[r2SCAN+rVV10] trigonal LaIrI (P-3m1): formation energy = -1.26 eV/atom
[HSEsol] tetragonal Cs2AgBiBr6 (CABB) (P4/mmm): formation energy = -1.21 eV/atom
[PBE] orthorhombic Dy2O2ICl (Cmcm): formation energy = -2.92 eV/atom
[PBE] NaCl-type terbium monophosphide: formation energy = -1.64 eV/atom
[r2SCAN+rVV10] mixed-valence perovskite CsAuBr3: formation energy = -1.03 eV/atom
[PBE] rhombohedral FeHfO3 (R-3): formation energy = -2.31 eV/atom
[r2SCAN+U] orthorhombic CsNiGaF6 (Imma): formation energy = -2.83 eV/atom
[r2SCAN] cubic RhAsS (F-43m): formation energy = -0.23 eV/atom
[r2SCAN+rVV10] monoclinic Cs4Cd2Br3Cl5 (Pm): formation energy = -1.84 eV/atom
[r2SCAN] monoclinic RhNbO4 (C2/m), no spin: formation energy = -2.04 eV/atom
[r2SCAN] tetragonal Co6Ni16Si7 (I4/mmm): formation energy = -0.28 eV/atom
[PBE] rhombohedral Ti2Ni3Sn2 (R3m): formation energy = -0.44 eV/atom
[r2SCAN] CoNiSiP (P4/nmm): formation energy = -0.34 eV/atom
[r2SCAN] 2H-AuAlO2: formation energy = -2.09 eV/atom
[rev-vdW-DF2] triclinic PtTe2Br6 (P-1): formation energy = -0.29 eV/atom
[r2SCAN+rVV10] tetragonal BaHgF4 (I41/amd): formation energy = -2.90 eV/atom